DFT results

1. BaAuZnIn (R3m), neutral Zn-on-Au antisite, 32-atom cell: hybrid DFT (HSE06) N(E) within ~0.4 eV of E_F 0.569 states/eV per atom
2. LaPd6Cu6 (C2/m), neutral Pd vacancy (VPd) (site 2 of 3), supercell of 26 atoms: HSE12s N(E) within ~0.4 eV of E_F 0.230 states/eV per atom
3. Fe6IrSn (C2/m): DFT (PBEsol) N(E) within ~0.4 eV of E_F 0.843 states/eV per atom, spin polarisation near the Fermi level -23.66 %, maximum local spin moment 2.555 Bohr magnetons
4. MgMoF6 (P-31c), V substituting for Mo, 1 in 6: DFT (PBEsol) N(E) within ~0.4 eV of E_F 0.511 states/eV per atom, maximum local spin moment 1.216 Bohr magnetons
5. Y2Rh3Cu (R-3m): r2SCAN+rVV10 N(E) within ~0.4 eV of E_F 0.686 states/eV per atom
6. NbMo3S3Se5 (Cm): GFN1-xTB (tight binding) (remark: doubtful: it relaxed to a cell whose proportions differ from the given one's by over 8%) N(E) within ~0.4 eV of E_F 0.408 states/eV per atom
7. Ba3Nb2TiO9 (P-3m1), neutral F in an interstitial position (F(i)), supercell of 30 atoms: hybrid DFT (HSE06) N(E) within ~0.4 eV of E_F 0.173 states/eV per atom
8. Y3Fe4Si4 (I-42m), Ti substituting for Y, 1 in 9: hybrid DFT (HSE06) N(E) within ~0.4 eV of E_F 0.492 states/eV per atom
9. Co2AlSi2 (P-3m1), substitutional Na on the Si site (NaSi), x_Na = 8.33%: DFT (r2SCAN) N(E) within ~0.4 eV of E_F 0.460 states/eV per atom
10. Ag5Al3 (R3m): OFR2 (remark: doubtful) N(E) within ~0.4 eV of E_F 0.281 states/eV per atom
11. Sc3GaCN (P-3m1), substitutional Cd on the Ga site (CdGa), on 1 of 6 sublattice sites: BEEF-vdW N(E) within ~0.4 eV of E_F 0.582 states/eV per atom
12. tungsten hemiboride (I4/mcm), substitutional Bi on the W site (BiW), on 1 of 16 sublattice sites: optB88-vdW N(E) within ~0.4 eV of E_F 0.511 states/eV per atom
13. Sr2Pt3Ga4Sn (P-4m2): SCAN+rVV10 N(E) within ~0.4 eV of E_F 0.447 states/eV per atom
14. Mg2Ni3In (P63/mmc), neutral Mg-on-In antisite, 36-atom cell: DFT (LDA) N(E) within ~0.4 eV of E_F 0.693 states/eV per atom
15. Ti2Ni9Zn (P4/mmm): DFT (PBEsol) N(E) within ~0.4 eV of E_F 0.867 states/eV per atom, spin polarisation near the Fermi level -16.57 %, maximum local spin moment 0.304 Bohr magnetons
16. Sc2AuAg3 (P4mm), Cd substituting for Ag (next to 5 Ag and 5 Sc), 1 in 12: hybrid DFT (HSE06) N(E) within ~0.4 eV of E_F 0.293 states/eV per atom